At the r2SCAN with half a core hole level, an O atom (of a hydroxyl; neighbours Zn at 1.99 Å (which has 4 O), Zn at 2.07 Å (4 O), In at 2.17 Å (5 O); H at 1.022 Å; 1.02 Å from the defect) at interstitial H (charge +1; as a hydroxyl; nearest metals Zn at 2.4 Å, Zn at 2.5 Å, Zn at 2.5 Å, Zn at 2.6 Å and In at 2.7 Å) in amorphous In-Zn oxide (In:Zn = 1:5) (1 eV broadening, energy scale calibrated to ZnO's measured peak) (remark: such values missed their lab check; a learned potential made the glass) shows an O K-edge onset energy (σ = 0.25 Mb) of 532.88 eV, an absorption-weighted mean photon energy ⟨E⟩ at the O K edge from 528 to 548 eV of 540.30 eV, an O K-edge XAS peak position (1st of 3 peaks) of 535.3 eV, an energy position of oxygen K-edge XANES peak 2 of 3 of 541.7 eV and an O K-edge XANES peak position (peak 3 of 3) of 544.7 eV.